First-principles data

compound; symmetry; theory; result
YCuIn; P-62m; DFT (r2SCAN); "Re εr at 633 nm wavelength 1.8; ε2 at 633 nm 16"
ZnTa5; Cmmm, orthorhombic; DFT (r2SCAN); "unscreened Drude ħω_p 4.65 eV; minimum unscreened plasma energy over polarizations 3.66 eV; ħω of the lowest plasmon 20.72 eV; −Re(ε)/Im(ε) at a wavelength of 633 nm 0.10; absorptance averaged over the solar spectrum in the opaque limit 38 %; T_vis of a 10 nm film 19 %"
Nb5Hf; Cmmm, orthorhombic; DFT (r2SCAN); "Hf 5d partial density of states at the Fermi level per eV per Hf atom 1.24; Nb 4d partial density of states at the Fermi level per eV per Nb atom 1.28"
Rh2Lu2O7 pyrochlore; -; DFT (r2SCAN); m(Rh) 0.55 μ_B
Tl4Sc3NpSe8; R-3m; r2SCAN+rVV10; theoretical Eg 0.78 eV
ordered Sr0.5Ca0.5Ni5; Pmmm, orthorhombic; DFT (r2SCAN); "Ni 3d electron count per atom (filled states) 8.9; mean energy of the filled nickel 3d states measured from the Fermi level -1.86 eV"
ordered BaMg0.5Zn2.5; P1, triclinic; DFT (r2SCAN); "CIELAB lightness 81; CIELAB red-green coordinate a* 2; CIELAB b* 2; chroma C* 3"
Sn2RhCoLa; P4/nmm, tetragonal; DFT (r2SCAN); DOS at the Fermi level (SOC included) 0.52 per eV per atom
Co9GdSi4; I4/mcm, tetragonal; DFT (r2SCAN); "Gd 5d partial density of states at the Fermi level per eV per Gd atom 0.40; Gd 4f partial density of states at the Fermi level per eV per Gd atom 0.005; Co 3d partial density of states at the Fermi level per eV per Co atom 0.35; Si 3p partial density of states at the Fermi level per eV per Si atom 0.21"
Ga2ZnTeSe3; P1, triclinic; r2SCAN+rVV10; "conduction-band density-of-states effective mass 0.18 m_0; effective density of states in the conduction band at 300 K 1.9e+18 per cm³; energy separation to the next conduction band 0.58 eV; hole effective mass mh* 0.47 m_0; m*_DOS,h 0.94 m_0; valence-band effective DOS at 300 K 2.3e+19 per cm³"
BaAu4In; C2/m; DFT (r2SCAN); "intraband plasma frequency 3.75 eV; rms electron group velocity at EF 6.51 ×10⁵ m/s; product of electrical resistivity ρ and carrier mean free path λ 24.2 ×10⁻¹⁶ Ω m²; ħω_p,min 3.26 eV; ħω_p (max) 4.18 eV; resistivity scaling figure of merit ρλ for the best axis 20.4 ×10⁻¹⁶ Ω m²"
Mo7Ta3; C2/m, monoclinic; DFT (r2SCAN); "interband contribution to ε2 at 0.5 eV 32; interband contribution to ε2 at 0.75 eV 33; interband contribution to ε2 at 1 eV 35; interband contribution to ε2 at 1.25 eV 37; interband contribution to ε2 at 1.5 eV 34; interband contribution to ε2 at 2 eV 23"
Ru5NbSi4; P4/mmm, tetragonal; DFT (r2SCAN); "reflectance at 450 nm 45 %; reflectance at 550 nm 45 %; reflectance at 633 nm 42 %; reflectance at 650 nm 41 %"
Al4CaO7; Pmn2_1, orthorhombic; hybrid DFT (HSE06); theoretical Eg 5.57 eV
AgPuTe2; P-421m; r2SCAN+rVV10; "electron mass m* in the basal (ab) plane 4.2 m_0; electron effective mass along c 4.9 m_0"
YbB6; Pm-3m; DFT (r2SCAN); "Yb 5d electron count per atom (filled states) 1.2; mean energy of the filled ytterbium 5d states measured from the Fermi level -5.89 eV; Yb 4f electron count per atom (filled states) 13.8; mean energy of the filled ytterbium 4f states measured from the Fermi level -0.26 eV; B 2p electron count per atom (filled states) 2.5; mean energy of the filled boron 2p states measured from the Fermi level -5.23 eV"
SnNiSrAs; Cmcm, orthorhombic; DFT (r2SCAN); DOS at the Fermi level (SOC included) 0.51 per eV per atom
Ba2RuAuN; P4/mmm; r2SCAN+rVV10; "absorptance averaged over the solar spectrum in the opaque limit 49 %; T_vis of a 10 nm film 45 %; bandwidth of hyperbolic dispersion 0.24 eV; average interband dielectric loss factor ε″ over the 800–2500 nm band 14"
Cu2PrGe2; I4/mmm, tetragonal; DFT (r2SCAN); worst-axis ρ0λ 17.0 ×10⁻¹⁶ Ω m²
ZnPt2TiLa; I-4m2, tetragonal; DFT (r2SCAN); "interband contribution to ε2 at 0.5 eV 77; interband contribution to ε2 at 0.75 eV 55; interband contribution to ε2 at 1 eV 33; interband contribution to ε2 at 1.25 eV 21; interband contribution to ε2 at 1.5 eV 19; interband contribution to ε2 at 2 eV 19"
Ba2PdSn2; C2/m; DFT (r2SCAN); DOS at the Fermi level (SOC included) 0.35 per eV per atom
Ti4VSe8; C2/m; DFT (r2SCAN); formation energy from the elements -1.31 eV atom⁻¹
Na4PbPd3O8; C2/m; DFT (r2SCAN); theoretical electronic band gap Eg with SOC included 0.94 eV
GaCo2Ca2C; Immm, orthorhombic; DFT (r2SCAN); "shear elastic modulus 36.7 GPa; modulus of elasticity 95.4 GPa; Poisson's ratio 0.30; crystal density 4.35 g cm⁻³; B 73.9 GPa; universal elastic anisotropy index 2.1"